Simulation summary

compound & space group & method & lowest optical phonon at the zone centre (negative if imaginary) [cm⁻¹] \\
\hline
Na$_3$CrI$_6$ & No. 163 & r2SCAN meta-GGA & 20.16 \\